UNiRu2 (#123) | r2SCAN meta-GGA (remark: the magnetic order is undecided) | net moment: 0.12 μB/atom
LuNi2Si3 (#139) | r2SCAN meta-GGA (remark: the magnetic order is undecided) | net moment: 0.00 μB/atom
Cu16HgCd7Si8S32 (#8) | HSE06 hybrid DFT | net moment: 0.00 μB/atom
Mn7Os3 (P21) | r2SCAN meta-GGA | net moment: 0.00 μB/atom
Mg24Zn7MnTe32 (#215) | r²SCAN+rVV10 (remark: the magnetic order is undecided) | net moment: 0.08 μB/atom
GdSiB (#187) | r²SCAN+rVV10 | net moment: 0.00 μB/atom
CuSn2Sb3 (#9) | r2SCAN meta-GGA | net moment: 0.00 μB/atom
Sr3CdIn6Sn4 (#71) | r²SCAN+rVV10 | net moment: 0.00 μB/atom